| formula | space group | system | functional | remark | result |
|---|---|---|---|---|---|
| β-Ga₂O₃ | - | carbon substituting for gallium, 4i site, CN = 4 (O), mean d = 1.85 Å | DD-RSH-CAM | this method missed its lab check | maximum stable charge state, q_max 1 e; lowest charge state that is stable 0.00 e |
| rutile TiO₂ | - | manganese interstitial | DD-RSH-CAM | a lower state may be missing; a further charge may be stable; this method missed its lab check | maximum stable charge state, q_max 7 e; lowest charge state that is stable 0.00 e |
| 1T-HfS₂ | #164 | tantalum substituting for hafnium | DD-RSH-CAM | this method missed its lab check | maximum stable charge state, q_max 1 e; lowest charge state that is stable -1 e |
| B1 N1 | #216 | chlorine substituting for nitrogen | DD-RSH-CAM | - | maximum stable charge state, q_max 2 e; lowest charge state that is stable -2 e |
| As2 Se3 | #12 | carbon substituting for arsenic, 4i site, CN = 3 (Se), mean d = 2.47 Å | r2SCAN+rVV10 with HSE06 band edges | this method missed its lab check | maximum stable charge state, q_max 1 e; lowest charge state that is stable -1 e |
| B-Nb₂O₅ | - | tungsten substituting for niobium | r2SCAN with HSE06 band edges | a further charge may be stable | maximum stable charge state, q_max 1 e; lowest charge state that is stable 0.00 e |
| trigonal Te | #152 | substitutional oxygen | DD-RSH-CAM | a charge may not be stable; this method missed its lab check | maximum stable charge state, q_max 0.00 e; lowest charge state that is stable -2 e |
| wurtzite CdS | P63mc | Si on S's site | DD-RSH-CAM | a further charge may be stable | maximum stable charge state, q_max 4 e |
| cristobalite-like GeSe₂ | #122 | magnesium interstitial | r2SCAN+rVV10 with HSE06 band edges | a further charge may be stable; a lower state may be missing | maximum stable charge state, q_max 2 e; lowest charge state that is stable 0.00 e |
| diamond cubic Si | #227 | substitutional bismuth | HSE06 | a further charge may be stable; this method missed its lab check | maximum stable charge state, q_max 1 e; lowest charge state that is stable 0.00 e |
| rhombohedral YOF | #166 | hydrogen substituting for oxygen | r2SCAN with HSE06 band edges | the carriers may be the host's own; a further charge may be stable; this method missed its lab check | maximum stable charge state, q_max 1 e; lowest charge state that is stable -1 e |
| 2H-MoS2 | P63/mmc | Si on S's site | r2SCAN+rVV10 with HSE06 band edges | a charge may not be stable; a further charge may be stable | maximum stable charge state, q_max 0.00 e |
| GaAl7N8 | Cm | P on Ga's site, an ordered alloy | r2SCAN with HSE06 band edges | a further charge may be stable | maximum stable charge state, q_max 2 e; lowest charge state that is stable 0.00 e |
| zinc-blende Ge₀.₅Si₀.₅ | - | gallium substituting for germanium | HSE06 | not checked against measurements | maximum stable charge state, q_max 0.00 e; lowest charge state that is stable -1 e |
| diamond (C) | - | substitutional hydrogen | r2SCAN with HSE06 band edges | this method missed its lab check | maximum stable charge state, q_max 1 e; lowest charge state that is stable -2 e |
| InAl7N8 | Cm | Si on In's site, an ordered alloy | DD-RSH-CAM | this method missed its lab check | maximum stable charge state, q_max 1 e; lowest charge state that is stable 0.00 e |
| 2H-WS₂ | #194 | chromium interstitial | DD-RSH-CAM | a lower state may be missing; this method missed its lab check | maximum stable charge state, q_max 2 e; lowest charge state that is stable 0.00 e |
| ZnTe | F-43m | B on Zn's site | r2SCAN+rVV10 with HSE06 band edges | a further charge may be stable; this method missed its lab check | maximum stable charge state, q_max 1 e; lowest charge state that is stable -1 e |
| 2H-WSe₂ | - | phosphorus substituting for selenium | HSE06 | not checked against measurements | maximum stable charge state, q_max 0.00 e; lowest charge state that is stable -1 e |
| CuAu-I Ga₀.₅Al₀.₅As | - | tellurium substituting for arsenic, atomically ordered alloy | r2SCAN with HSE06 band edges | this method missed its lab check | maximum stable charge state, q_max 1 e; lowest charge state that is stable 0.00 e |
| alpha-GeSe | Pnma | F on Se's site | HSE06 | this method missed its lab check | maximum stable charge state, q_max 1 e; lowest charge state that is stable -1 e |
| ordered GeSe₀.₇₅S₀.₂₅ | #2 | aluminum substituting for germanium, ordered alloy, 2i site coordinated by 1 S and 2 Se, mean distance 2.53 Å | DD-RSH-CAM | this method missed its lab check | maximum stable charge state, q_max 1 e; lowest charge state that is stable -1 e |
| Al3 N4 Y1 | #8 | oxygen interstitial, atomically ordered alloy | HSE06 | a lower state may be missing; a further charge may be stable; this method missed its lab check | maximum stable charge state, q_max 0.00 e; lowest charge state that is stable -2 e |
| quartz-type GeO₂ | - | phosphorus substituting for germanium | DD-RSH-CAM | a lower state may be missing; a further charge may be stable; this method missed its lab check | maximum stable charge state, q_max 1 e; lowest charge state that is stable -1 e |
| rhombohedral BaTiO3 | R3m | Cu on Ti's site | HSE06 | a further charge may be stable; this method missed its lab check | maximum stable charge state, q_max 0.00 e; lowest charge state that is stable -3 e |
| gamma-InSe | - | magnesium interstitial | DD-RSH-CAM | a lower state may be missing; a further charge may be stable; this method missed its lab check | maximum stable charge state, q_max 2 e; lowest charge state that is stable 0.00 e |
| AlSb | F-43m | C on Sb's site | r2SCAN+rVV10 with HSE06 band edges | this method missed its lab check | maximum stable charge state, q_max 0.00 e; lowest charge state that is stable -1 e |
| zinc-blende InP | - | hydrogen interstitial | r2SCAN+rVV10 with HSE06 band edges | - | maximum stable charge state, q_max 1 e; lowest charge state that is stable -1 e |
| Ga1 In1 O4 Zn1 | #160 | calcium substituting for indium | DD-RSH-CAM | a lower state may be missing; the carriers may be the host's own; a charge may not be stable; a further charge may be stable; this method missed its lab check | maximum stable charge state, q_max 1 e |
| cubic BAs | F-43m | H on As's site | DD-RSH-CAM | - | maximum stable charge state, q_max 1 e; lowest charge state that is stable -1 e |
| polar orthorhombic ZrO₂ | - | arsenic substituting for oxygen, substitutional site 4a, first coordination shell 3 × Zr and 1 × O, average site-to-neighbour distance 2.23 Å | HSE06 | a further charge may be stable; not checked against measurements | maximum stable charge state, q_max 5 e; lowest charge state that is stable -1 e |
| 2H-MoTe₂ | - | carbon interstitial | DD-RSH-CAM | a lower state may be missing; a charge may not be stable; this method missed its lab check | maximum stable charge state, q_max 2 e |